According to RPBE + transition-state theory with r²SCAN vibrations, a Si interstitial (Si(i)) in rhodium monosilicide (RhSi) (P213) (remark: the same calculation in r2SCAN missed its lab check on diffusion in compounds; its lowest form is Si on Rh's site plus Rh interstitial) has a log10 of the defect diffusion coefficient in cm²/s at 300 °C of -6.3.